First-principles data

Q: What does DFT (r2SCAN) give for an AgCl(11-20) slab (space group R3m) (t_film = 10.4 Å) (remark: doubtful: the cells may differ in a second way, such as a distortion that only some of them made, so their differences needn't come from the stated change)?
A: The surface energy γ is 0.11 J m-2.

Q: What does DFT-PBEsol give for a Ni2AuIn2(101) slab (space group P4/mbm) (t_film = 12.0 Å)?
A: The surface energy γ is 1.30 J m-2.